Simulation summary

Calculations on Ca2Ga2O5 (space group Fmmm) with r²SCAN (remark: doubtful) yield a mh* (harmonic average over directions) of 1.449 m_0.
With GGA-PBEsol, we obtain for InB4N5 (space group Imm2) a mh* (harmonic average over directions) of 1.011 m_0, a Voigt–Reuss–Hill shear modulus of 215.6 GPa, an E_Hill of 522.5 GPa, a Poisson's ratio νH in the Hill approximation of 0.212 and a polycrystalline longitudinal elastic wave velocity vl of 10.66 km/s.
With r²SCAN+rVV10, we obtain for CaZrO3 (space group R-3) (remark: doubtful) a mh* (harmonic average over directions) of 2.468 m_0.
With TM, we obtain for CdRb₂O₂ (space group I4/mmm) a mh* (harmonic average over directions) of 2.013 m_0.
Calculations on CdLiKO₂ (space group P3m1) with GGA-PBEsol yield a mh* (harmonic average over directions) of 0.931 m_0, a Voigt–Reuss–Hill shear modulus of 32.88 GPa, an E_Hill of 84.19 GPa, a second-order elastic constant C11 of 100.6 GPa and a second-order elastic constant C12 of 39.52 GPa.
With GGA-PBEsol, we obtain for Zn₈S₃SeTe₄ (space group P3m1) (remark: doubtful: the gap is so narrow that the bands may be inverted) a mh* (harmonic average over directions) of 0.218 m_0.
Calculations on In4AsPSb2 (space group I-4) with r²SCAN (remark: doubtful: the gap is so narrow that the bands may be inverted) yield a mh* (harmonic average over directions) of 0.045 m_0.
With GGA-PBEsol, we obtain for ZrLa₂MgO₆ (space group R3̄) a mh* (harmonic average over directions) of 1.111 m_0.
Calculations on Al₂RuZr (space group F4̄3m) with GLLB-SC yield a mh* (harmonic average over directions) of 0.485 m_0.
Calculations on AuMgLiSe₂ (space group Pccm) with TASK yield a mh* (harmonic average over directions) of 0.825 m_0.
Calculations on In₂HgZnF₁₀ (space group P1̄) with r²SCAN (remark: doubtful) yield a mh* (harmonic average over directions) of 3.296 m_0.
With GGA-PBEsol, we obtain for SnPbAgNaCl₆ (space group R3) a mh* (harmonic average over directions) of 2.007 m_0, a Voigt–Reuss–Hill shear modulus of 4.92 GPa, an E_Hill of 13.88 GPa, a second-order elastic constant C11 of 34.95 GPa, a second-order elastic constant C12 of 27.73 GPa and a second-order elastic constant C13 of 21.36 GPa.
Calculations on AlTl₂H₅ (space group P4/mmm) with GGA-PBEsol (remark: doubtful) yield a mh* (harmonic average over directions) of 0.323 m_0.
Calculations on MgLi₂BrCl₃ (space group Amm2) with BLYP (remark: doubtful) yield a mh* (harmonic average over directions) of 0.955 m_0.
With r²SCAN, we obtain for AlLiNaKH₆ (space group F4̄3m) a mh* (harmonic average over directions) of 0.646 m_0 and a maximum zone-centre vibrational frequency of the computational cell of 1593 cm⁻¹.
Calculations on SrCdSbH (space group P3m1) with HLE17 yield a mh* (harmonic average over directions) of 0.230 m_0.
With r²SCAN+rVV10, we obtain for Mg3CdO2S2 (space group C2) (remark: doubtful) a mh* (harmonic average over directions) of 3.245 m_0.
Calculations on PoGa₂S₄ (space group I4/m) with LDA yield a mh* (harmonic average over directions) of 0.662 m_0, a Voigt–Reuss–Hill shear modulus of 22.84 GPa, an E_Hill of 53.20 GPa, a second-order elastic constant C11 of 58.56 GPa and a second-order elastic constant C12 of -7.71 GPa.
Calculations on WSrS₄ (space group I4₁/a) with GGA-PBEsol yield a mh* (harmonic average over directions) of 1.280 m_0.
Calculations on BiLi₂K (space group Pmmn) with rVV10 (remark: doubtful: the gap is so narrow that the bands may be inverted) yield a mh* (harmonic average over directions) of 0.143 m_0.
Calculations on BaRaCaWO6 (space group F-43m) with GGA-PBEsol (remark: doubtful) yield a mh* (harmonic average over directions) of 2.047 m_0.
With r²SCAN, we obtain for AuCaO₂ (space group C2/m) a mh* (harmonic average over directions) of 0.618 m_0, a Voigt–Reuss–Hill shear modulus of 40.68 GPa, an E_Hill of 108.1 GPa, a Poisson's ratio νH in the Hill approximation of 0.329 and a polycrystalline longitudinal elastic wave velocity vl of 4.492 km/s.
Calculations on FrRbLuInI6 (space group F-43m) with r²SCAN+D4 yield a mh* (harmonic average over directions) of 0.490 m_0 and a maximum zone-centre vibrational frequency of the computational cell of 131.6 cm⁻¹.
Calculations on Mg₃CaSb₂N₆ (space group P1) with r²SCAN (remark: doubtful) yield a mh* (harmonic average over directions) of 3.381 m_0.
Calculations on Fr2K6Te3Se (space group Fmm2) with MN15-L yield a mh* (harmonic average over directions) of 1.843 m_0.
With r²SCAN, we obtain for Cu₂K₆IBr₃ (space group C2) (remark: doubtful) a mh* (harmonic average over directions) of 2.209 m_0.
With GGA-PBEsol, we obtain for SrMg4O5 (space group C2/m) a mh* (harmonic average over directions) of 0.918 m_0, a Voigt–Reuss–Hill shear modulus of 71.09 GPa, an E_Hill of 172.6 GPa, a maximum zone-centre vibrational frequency of the computational cell of 583.7 cm⁻¹, a Poisson's ratio νH in the Hill approximation of 0.214 and a polycrystalline longitudinal elastic wave velocity vl of 7.036 km/s.
Calculations on Ag2ZnGeTe4 (space group I-4) with r²SCAN yield a mh* (harmonic average over directions) of 0.129 m_0.
Calculations on K₂CsAsO₄ (space group I4̄2m) with LDA (remark: doubtful) yield a mh* (harmonic average over directions) of 2.865 m_0.
With GGA-PBEsol, we obtain for AlAcLi₂Se₃S (space group Cm) a mh* (harmonic average over directions) of 0.602 m_0, a Voigt–Reuss–Hill shear modulus of 26.39 GPa, an E_Hill of 67.77 GPa, a Poisson's ratio νH in the Hill approximation of 0.284 and a polycrystalline longitudinal elastic wave velocity vl of 4.198 km/s.
With r²SCAN, we obtain for CsNa2TaS4 (space group I-42m) (remark: doubtful) a mh* (harmonic average over directions) of 2.191 m_0.
With r²SCAN, we obtain for rubidium azide (RbN₃) (space group P4/mmm) a mh* (harmonic average over directions) of 2.182 m_0.